First-principles data

- aluminum nitride AlN, migration of the Au interstitial, path: the lowest for long-range travel within one plane, charge +1: PBEsol (remark: not checked against measurements) minimum eigenvalue of ΔPij = Pij(saddle) − ⟨Pij(ground state)⟩, averaged over orientations, P being the elastic dipole tensor (positive for expansion) -0.6 eV, intermediate principal component of the activation elastic dipole, saddle point minus orientation-averaged ground state (positive if it expands the crystal) 3.5 eV, highest principal value of the activation elastic dipole tensor (saddle point minus orientation-averaged ground state, positive for expansion) 5.6 eV
- beta-Ga2O3, migration of the Ca interstitial, path: the lowest for long-range travel along one line, charge +2: PBEsol (remark: a rival form or path lies close; not checked against measurements) minimum eigenvalue of ΔPij = Pij(saddle) − ⟨Pij(ground state)⟩, averaged over orientations, P being the elastic dipole tensor (positive for expansion) -7.3 eV, intermediate principal component of the activation elastic dipole, saddle point minus orientation-averaged ground state (positive if it expands the crystal) 3.9 eV, highest principal value of the activation elastic dipole tensor (saddle point minus orientation-averaged ground state, positive for expansion) 13.5 eV
- gallium phosphide GaP, migration of the O interstitial, path: the lowest for long-range travel, charge 0: PBEsol (remark: not checked against measurements) minimum eigenvalue of ΔPij = Pij(saddle) − ⟨Pij(ground state)⟩, averaged over orientations, P being the elastic dipole tensor (positive for expansion) -3.0 eV, intermediate principal component of the activation elastic dipole, saddle point minus orientation-averaged ground state (positive if it expands the crystal) 0.2 eV, highest principal value of the activation elastic dipole tensor (saddle point minus orientation-averaged ground state, positive for expansion) 1.7 eV
- C-type Y2O3, migration of the As interstitial, path: the lowest for long-range travel, charge -1: HSE06 (remark: a rival form or path lies close; not checked against measurements) minimum eigenvalue of ΔPij = Pij(saddle) − ⟨Pij(ground state)⟩, averaged over orientations, P being the elastic dipole tensor (positive for expansion) -8.9 eV, intermediate principal component of the activation elastic dipole, saddle point minus orientation-averaged ground state (positive if it expands the crystal) -1.3 eV, highest principal value of the activation elastic dipole tensor (saddle point minus orientation-averaged ground state, positive for expansion) 7.6 eV
- Si, migration of the Ti interstitial, path: the lowest for long-range travel, charge 0: PBEsol (remark: an unconfirmed saddle; the same calculation in r2SCAN missed its lab check) minimum eigenvalue of ΔPij = Pij(saddle) − ⟨Pij(ground state)⟩, averaged over orientations, P being the elastic dipole tensor (positive for expansion) 0.2 eV, intermediate principal component of the activation elastic dipole, saddle point minus orientation-averaged ground state (positive if it expands the crystal) 3.8 eV, highest principal value of the activation elastic dipole tensor (saddle point minus orientation-averaged ground state, positive for expansion) 13.9 eV
- Rh, V_Rh-mediated Pd_Rh diffusion, path: the lowest for long-range travel: RPBE (remark: a rival form or path lies close; the same calculation in PBEsol missed its lab check) minimum eigenvalue of ΔPij = Pij(saddle) − ⟨Pij(ground state)⟩, averaged over orientations, P being the elastic dipole tensor (positive for expansion) -0.5 eV, intermediate principal component of the activation elastic dipole, saddle point minus orientation-averaged ground state (positive if it expands the crystal) 2.2 eV, highest principal value of the activation elastic dipole tensor (saddle point minus orientation-averaged ground state, positive for expansion) 12.5 eV
- diamond (C), migration of the Au interstitial, path: the lowest for long-range travel, charge -1: PBEsol (remark: the same calculation in r2SCAN missed its lab check) minimum eigenvalue of ΔPij = Pij(saddle) − ⟨Pij(ground state)⟩, averaged over orientations, P being the elastic dipole tensor (positive for expansion) -35.7 eV, intermediate principal component of the activation elastic dipole, saddle point minus orientation-averaged ground state (positive if it expands the crystal) -15.1 eV, highest principal value of the activation elastic dipole tensor (saddle point minus orientation-averaged ground state, positive for expansion) 60.5 eV
- m-ZrO2, migration of the Ar interstitial, path: the lowest for long-range travel within one plane, charge 0: HSE06 (remark: not checked against measurements) minimum eigenvalue of ΔPij = Pij(saddle) − ⟨Pij(ground state)⟩, averaged over orientations, P being the elastic dipole tensor (positive for expansion) -1.4 eV, intermediate principal component of the activation elastic dipole, saddle point minus orientation-averaged ground state (positive if it expands the crystal) 14.2 eV, highest principal value of the activation elastic dipole tensor (saddle point minus orientation-averaged ground state, positive for expansion) 27.2 eV